1. orthorhombic Hf2ZrGe [Cmcm]: DFT (r2SCAN) formation enthalpy -0.52 eV atom⁻¹
2. orthorhombic YNiRh [Imma]: DFT (r2SCAN) reflectivity at 450 nm 57 %, reflectivity at 550 nm 58 %, reflectivity at 633 nm 57 %, reflectivity at 650 nm 57 %
3. Na2TaPN4 [I-4]: DFT (r2SCAN) electron effective mass m_n* (density of states) 1.1 m0, N_c at room temperature 2.8e+19 per cm³, gap to the next-higher conduction band 0.84 eV, hole effective mass m_h* 2.3 m0, hole density-of-states effective mass 6.5 m0, 300 K effective density of valence-band states N_V 4.2e+20 per cm³
4. orthorhombic Ba2Pt2Cu [Immm]: DFT (r2SCAN) lightness (L*) 71, CIELAB a* 3, CIELAB yellow-blue coordinate b* 1, CIELAB chroma C* 3